First-principles data

Task: estimate the optB86b-vdW result for a neutral Y-on-Ir antisite in Y2VIr3 (space group R-3m) (24-atom cell, from the pure elements) (remark: doubtful: it includes the strain energy of another functional's geometry).
Answer: defect formation energy 3.24 eV

Q: What does SOGGA give for a neutral missing Ag atom in AgIn2 (space group Fm-3m, cubic) (24-atom cell, Ag-rich) (remark: doubtful: it includes the strain energy of another functional's geometry)?
A: The defect formation energy is 0.77 eV.

Q: What does PBEsol give for a neutral H vacancy in BaHSI (space group P63mc) (32-atom cell, from the pure elements)?
A: The defect formation energy is 1.72 eV.

Task: estimate the LDA result for a neutral missing As atom (next to 2 Ga and 2 In) in In3Ga3P4As2 (space group Pmm2, orthorhombic) (24-atom cell, from the pure elements) (remark: doubtful: it includes the strain energy of another functional's geometry).
Answer: defect formation energy 2.56 eV

Q: What does PET-OMAD-S (machine-learned potential) give for a neutral missing Ba atom in ordered Ba0.5Sr0.5 (space group P63/mmc, hexagonal) (36-atom cell, Ba-rich)?
A: The defect formation energy is 0.85 eV.

Task: estimate the PBEsol result for a neutral Mg-on-Zn antisite (site 1 of 2) in MgCdZn6O8 (space group P3m1) (32-atom cell, from the pure elements).
Answer: defect formation energy -2.39 eV

Q: What does PBEsol give for a neutral Pt vacancy (next to 6 Mg and 6 Pt) in MgPt2 (space group I41/amd) (24-atom cell, Mg-rich)?
A: The defect formation energy is 1.23 eV.

Task: estimate the PBEsol result for a neutral Al-on-Pt antisite in PtNiAl2 (space group I-4m2, tetragonal) (36-atom cell, from the pure elements).
Answer: defect formation energy 1.65 eV

Task: estimate the HSE06 result for a neutral Rh-on-Nb antisite (8-fold site) in Nb6WRh (space group I4/mmm) (32-atom cell, from the pure elements) (remark: doubtful: it includes the strain energy of another functional's geometry).
Answer: defect formation energy -0.66 eV

Q: What does PET-MAD-S 1.6+D3(BJ) (machine-learned potential) give for a neutral Sn vacancy (next to 2 Si and 2 Sn) in Sn4GeSi3 (space group Amm2) (32-atom cell, from the pure elements)?
A: The defect formation energy is 2.56 eV.

Task: estimate the PBEsol result for a neutral missing C atom (site 5 of 7) in Hf3Ta4C7 (space group P1, triclinic) (42-atom cell, from the pure elements) (remark: doubtful: it relaxed to a cell whose proportions differ from the given one's by over 8%).
Answer: defect formation energy 1.13 eV

Q: What does r2SCAN give for a neutral missing In atom in TiCu9In2 (space group C2/m, monoclinic) (36-atom cell, from the pure elements)?
A: The defect formation energy is 1.30 eV.

Q: What does r2SCAN give for a neutral missing Ca atom (site 1 of 2) in CaZnGe (space group P-6m2, hexagonal) (36-atom cell, from the pure elements)?
A: The defect formation energy is 3.12 eV.

Q: What does PBEsol give for a neutral Ti-on-Pb antisite (site 1 of 3) in Pb3Hf2TiO9 (space group P3m1, trigonal) (30-atom cell, from the pure elements)?
A: The defect formation energy is -0.27 eV.

Q: What does r2SCAN give for a neutral Ga-on-S antisite (site 1 of 2) in Y4GaAsS2 (space group P2/m, monoclinic) (32-atom cell, from the pure elements)?
A: The defect formation energy is 4.17 eV.

Q: What does HSE06 give for a neutral missing N atom (site 1 of 5) in In3Al3N5P (space group Cm, monoclinic) (36-atom cell, from the pure elements) (remark: doubtful: it includes the strain energy of another functional's geometry)?
A: The defect formation energy is 2.66 eV.